Computed values

When PbP (P-6m2) is calculated with r2SCAN with spin-orbit coupling, the energy gap at the r²SCAN level with spin–orbit interaction is 0.46 eV and the non-trivial energy gap calculated with r2SCAN is 0.00 eV.